Compound, System, Functional, Remark, Result
HCOOH* → CHOH* + O* on Mo(321) precovered with 7.2 Cl/nm², in-plane cell area 1.11 nm², harmonic transition-state theory on RPBE//rev-vdW-DF2, "the layer rearranges into a higher form than its reference, and a lower one may exist", "common logarithm of the rate constant of the back reaction in s⁻¹ per site, at 300 °C and unit coverages -0.1"
the reaction Si2H6* + Cl* → SiH3SiH2* + HCl* on Ni/Si-terminated NiSi(010) (axes b < a < c), -, harmonic transition-state theory on optB88-vdW//rev-vdW-DF2, "the same calculation in rev-vdW-DF2 missed its lab check on barriers; the barrier may be far too high, as the path may not begin at the reactant's lowest pose", "common logarithm of the rate constant of the back reaction in s⁻¹ per site, at 300 °C and unit coverages 9.9"
the reaction Al(CH3CH(CH2)CH3)2(EtCp)* → Al(CH3CH(CH2)CH3)2* + (EtCp)* on Al-terminated NiAl(100), -, harmonic transition-state theory on RPBE//rev-vdW-DF2, the path may not begin at the reactant's pose; further bonds break past the saddle, "common logarithm of the rate constant of the back reaction in s⁻¹ per site, at 300 °C and unit coverages -4.2; base-10 logarithm of the reactive sticking coefficient at 300 °C -7.8"
reaction MoI₄* + SiI₃* → MoI₃* + SiI₄* on Si-terminated hexagonal MoSi₂(101̄1), -, harmonic transition-state theory on optB88-vdW//rev-vdW-DF2, the same calculation in rev-vdW-DF2 missed its lab check on barriers; the surface itself rearranges, "common logarithm of the rate constant of the back reaction in s⁻¹ per site, at 300 °C and unit coverages 6.5"
the reaction TiCp2* + H* → Ti(Cp)* + CpH* on Si-terminated C49-TiSi2(021) (axes a < c < b), -, harmonic transition-state theory on r2SCAN+rVV10//rev-vdW-DF2, "the same calculation in rev-vdW-DF2 missed its lab check on barriers; the saddle is only one stage's, and another may be higher; DFT didn't follow the whole path", "common logarithm of the rate constant of the back reaction in s⁻¹ per site, at 300 °C and unit coverages -1.5"
reaction Ta(NH3)Cp(CO)3* → Ta(NH3)Cp(CO)2* + CO* on N-terminated ε-TaN(10-11), -, harmonic transition-state theory on r2SCAN+rVV10//rev-vdW-DF2, "the same calculation in rev-vdW-DF2 missed its lab check on barriers; a bond is so stretched that an adsorbate may be little more than its pieces; a pose with a barely broken bond is lower; the barrier may be too low, as DFT didn't follow the whole path", "common logarithm of the rate constant of the back reaction in s⁻¹ per site, at 300 °C and unit coverages -1.8"
dissociation SiH₂Cl₂* → SiH₂Cl* + Cl* on the mixed Ru/Si-terminated RuSi(110) surface (CsCl structure) precovered with 6.2 CO per nm², in-plane cell area 0.97 nm², harmonic transition-state theory on optB88-vdW//rev-vdW-DF2, the same calculation in rev-vdW-DF2 missed its lab check on clean surfaces' barriers; the surface itself rearranges, "common logarithm of the rate constant of the back reaction in s⁻¹ per site, at 300 °C and unit coverages 3.4"
*SiCl₂I₂ → *SiCl₂I + *I on Mo₅Si₃(110) (Si-terminated), -, harmonic transition-state theory on RPBE//rev-vdW-DF2, DFT didn't follow the whole path, "common logarithm of the rate constant of the back reaction in s⁻¹ per site, at 300 °C and unit coverages 1.9; base-10 logarithm of the reactive sticking coefficient at 300 °C -10.0"
CH₃* → CH₂* + H* step on CoAl(110) with Al/Co termination and a CH₃ precoverage of 7.7 nm⁻², in-plane cell area 0.91 nm², harmonic transition-state theory on rev-vdW-DF2, this method missed its lab check on clean surfaces' barriers, "common logarithm of the rate constant of the back reaction in s⁻¹ per site, at 300 °C and unit coverages 9.9"
the reaction SiBr3N(CH3)2* → SiBr2N(CH3)2* + Br* on Si-terminated HfSi(210) (axes b < c < a), -, harmonic transition-state theory on rev-vdW-DF2, this method missed its lab check on barriers; a bond is so stretched that an adsorbate may be little more than its pieces; the saddle is mainly another motion than the bond's breaking, "common logarithm of the rate constant of the back reaction in s⁻¹ per site, at 300 °C and unit coverages -4.9"
decomposition of adsorbed Si₃H₈ to adsorbed SiH₃SiH₂SiH₂ and adsorbed H on silicon-terminated tetragonal WSi₂(112) with 14.5 extra silicon atoms preadsorbed per square nanometer, in-plane cell area 1.24 nm², harmonic transition-state theory on optB88-vdW//rev-vdW-DF2, "the same calculation in rev-vdW-DF2 missed its lab check on clean surfaces' barriers; the surface itself rearranges; an adsorbed state may be short-lived; the barrier may be far too high, as the path may not begin at the reactant's lowest pose; the search may have missed a lower arrangement of the layer", "common logarithm of the rate constant of the back reaction in s⁻¹ per site, at 300 °C and unit coverages -4.4"
the reaction SiH2I2* → SiHI2* + H* on Si-terminated Mo3Si(110) precovered with 3.7 PF3 per nm², 1.35 nm² cell, harmonic transition-state theory on rev-vdW-DF2, "this method missed its lab check on clean surfaces' barriers; the layer rearranges into a higher form than its reference, and a lower one may exist; an adsorbed state may be short-lived; the saddle is mainly another motion than the bond's breaking", "common logarithm of the rate constant of the back reaction in s⁻¹ per site, at 300 °C and unit coverages 9.2"
reaction Rh(cod)(Cp)* + O* → Rh(cyclo[CCHCHCHCH])(cod)* + OH* on Rh(111), "cod: 1,5-cyclooctadiene", harmonic transition-state theory on r2SCAN+rVV10//rev-vdW-DF2, "the same calculation in rev-vdW-DF2 missed its lab check on barriers; an adsorbate's ring lies on the surface, and has nearly left its metal; the slab's lower magnetic state isn't used", "common logarithm of the rate constant of the back reaction in s⁻¹ per site, at 300 °C and unit coverages -12.5"
the reaction SiH3CH3* → SiH2CH3* + H* on Ni-terminated δ-Ni2Si(100) (axes b < a < c) precovered with 2.9 PF3 per nm², 1.05 nm² cell, harmonic transition-state theory on r2SCAN+rVV10//rev-vdW-DF2, "the same calculation in rev-vdW-DF2 missed its lab check on clean surfaces' barriers; the layer rearranges into a higher form than its reference, and a lower one may exist", "common logarithm of the rate constant of the back reaction in s⁻¹ per site, at 300 °C and unit coverages 6.0; common logarithm of the reaction probability per surface collision from the gas phase at 300 °C, layer blocking not included 0.0"
the reaction N2H4* → 2 NH2* on Ir(211) precovered with 9.1 NH per nm², 1.09 nm² cell, harmonic transition-state theory on rev-vdW-DF2, "this method missed its lab check on clean surfaces' barriers; the layer rearranges into a higher form than its reference, and a lower one may exist; the barrier may be too high, as the path starts above the reactants' lowest state; the saddle has no imaginary mode on a rigid slab; the barrier may be too low, as DFT didn't follow the whole path", "common logarithm of the rate constant of the back reaction in s⁻¹ per site, at 300 °C and unit coverages -3.9"
Si₃H₈(a) → SiH₃SiH₂(a) + SiH₃(a) on Si-terminated NbSi₂(101̄2) with 3.9 adsorbed N(CH₃)₂ per nm², in-plane cell area 1.53 nm², harmonic transition-state theory on RPBE//rev-vdW-DF2, "the surface itself rearranges; the layer rearranges into a higher form than its reference, and a lower one may exist; an adsorbed state may be short-lived; only an estimate, as no saddle converged", "common logarithm of the rate constant of the back reaction in s⁻¹ per site, at 300 °C and unit coverages -1.3"
AlH(CH₃)₂* → AlH(CH₃)* + CH₃* on CH₃-precovered (8.6 nm⁻²) Al/Sc-terminated Al₃Sc(111), in-plane cell area 1.16 nm², harmonic transition-state theory on optB88-vdW//rev-vdW-DF2, "the same calculation in rev-vdW-DF2 missed its lab check on clean surfaces' barriers; the layer rearranges into a higher form than its reference, and a lower one may exist", "common logarithm of the rate constant of the back reaction in s⁻¹ per site, at 300 °C and unit coverages 7.8"
"elementary step SiH₂I₂* → SiHI₂* + H* on CoSi(100) (Co/Si termination, I precoverage 5.1 nm⁻²)", in-plane cell area 1.17 nm², harmonic transition-state theory on rev-vdW-DF2, "this method missed its lab check on clean surfaces' barriers; the layer rearranges into a higher form than its reference, and a lower one may exist; the search may have missed a lower arrangement of the layer", "common logarithm of the rate constant of the back reaction in s⁻¹ per site, at 300 °C and unit coverages 11.4"
reaction Ti(NH2)CpCl3* → Ti(HCl)Cp(NH)Cl2* on N/Ti-terminated TiN(100), -, harmonic transition-state theory on optB88-vdW//rev-vdW-DF2, "the same calculation in rev-vdW-DF2 missed its lab check on barriers; a bond is so stretched that an adsorbate may be little more than its pieces; no saddle, and the path may rise further", log10(k_rev/s⁻¹) at 300 °C 6.5
the reaction O3* → O2* + O* on Ru(0001) precovered with 2.9 C2H5 per nm², 1.02 nm² cell, harmonic transition-state theory on RPBE//rev-vdW-DF2, "an adsorbed state may be short-lived; it may split as it lands; the layer rearranges into a higher form than its reference, and a lower one may exist; the search may have missed a lower arrangement of the layer; no saddle, as the path falls straight to the products; may be too fast, as any rise to the separated fragments isn't counted; a reactant or product has no intact minimum", "common logarithm of the rate constant of the back reaction in s⁻¹ per site, at 300 °C and unit coverages -14.6"
reaction Zr(MeCp)2* → Zr(cyclo[C(CH3)CHCCHCH])(MeCp)* + H* on Al-terminated D023-ZrAl3(110), -, harmonic transition-state theory on rev-vdW-DF2, "this method missed its lab check on barriers; an adsorbate's ring lies on the surface, and has nearly left its metal; the barrier may be too low, as DFT didn't follow the whole path", "common logarithm of the rate constant of the back reaction in s⁻¹ per site, at 300 °C and unit coverages 3.9"
reaction Cu(dmap)2* → Cu(dmap)* + dmap* on Al/Cu-terminated θ-CuAl2(101), dmap: 1-dimethylamino-2-propoxide, harmonic transition-state theory on r2SCAN+rVV10//rev-vdW-DF2, the same calculation in rev-vdW-DF2 missed its lab check on barriers; it probably has a faster way to split, "common logarithm of the rate constant of the back reaction in s⁻¹ per site, at 300 °C and unit coverages -1.9; base-10 logarithm of the reactive sticking coefficient at 300 °C 0.0"
reaction Si3H8* → SiH3SiHSiH3* + H* on Si-terminated IrSi(011) (axes b < a < c) precovered with 4.4 PF3 per nm², in-plane cell area 1.57 nm², harmonic transition-state theory on r2SCAN+rVV10//rev-vdW-DF2, the same calculation in rev-vdW-DF2 missed its lab check on clean surfaces' barriers; an adsorbate has partly split, "common logarithm of the rate constant of the back reaction in s⁻¹ per site, at 300 °C and unit coverages -5.5"